First-principles data

[r2SCAN+rVV10//rev-vdW-DF2] an adlayer of iPr-amd on Ni/Si-terminated NiSi(010) (axes b < a < c), 1.73 nm² cell, iPr-amd: N,N'-diisopropylacetamidinate (remark: not checked against measurements; a forced packing, past saturation): integral formation energy per adsorbate at 2.3 nm⁻² coverage, vs. CH4(g), NH3(g) and H2(g) = 6.34 eV
[rev-vdW-DF2] SiH overlayer on ZrSi2(021) (Si termination, c < a < b), surface cell area 0.92 nm² (remark: not checked against measurements; lies above a mixture of thinner and denser layers in rev-vdW-DF2): average formation energy per adsorbate at a coverage of 4.4 nm⁻², relative to gas-phase SiH4 and H2 = -0.53 eV
[rev-vdW-DF2] SiH3-covered Si-terminated IrSi(011) (cell axes b < a < c), surface cell area 1.57 nm² (remark: not checked against measurements; at best metastable in rev-vdW-DF2): average formation energy per adsorbate at a coverage of 0.6 nm⁻², relative to gas-phase SiH4 and H2 = -1.43 eV, average formation energy per adsorbate at a coverage of 5.7 nm⁻², relative to gas-phase SiH4 and H2 = -1.11 eV, average formation energy per adsorbate at a coverage of 6.4 nm⁻², relative to gas-phase SiH4 and H2 = -1.01 eV
[RPBE//rev-vdW-DF2] adlayer of O* on ScSi(010) (Sc/Si termination, c < a < b), surface cell area 1.16 nm² (remark: not checked against measurements; the surface itself rearranges; the program warned about an electronic state): E_f per adsorbate at 14.6 nm⁻² (average, referenced to O2(g)) = -3.73 eV